First-principles data

Task: estimate the r2SCAN+rVV10 result for the reaction Mo(NMe2)4 → C8H23MoN4* + H* (by C-H scission; Mo(NMe2)4 = tetrakis(dimethylamido)molybdenum) at a full inhibitor layer of (dimethylamino)trimethylsilane (bound by SiMe3(NMe2) → SiC5H14N* + ½ H2; 2.0 per nm²) on bare molybdenum(110) (1.54 nm² cell).
Answer: net Bader charge of the reacting Mo atom at the TS 0.15 e, net Bader charge of the reacting C atom at the TS 0.33 e and net Bader charge of the reacting H atom at the TS -0.30 e

Task: estimate the r2SCAN+rVV10 result for the reaction O-H* + MoO2Cl2 → O-MoO2Cl* + HCl at a full inhibitor layer of pyridine (bound by pyridine → pyridine*; 2.1 per nm²) on amorphous SiO2 with 4.1 OH/nm² (1.45 nm² cell) (remark: one patch of a glass that a learned potential made; the slab has a lower form).
Answer: net Bader charge of the reacting Mo atom at the TS 2.57 e and net Bader charge of the reacting Cl atom at the TS -0.65 e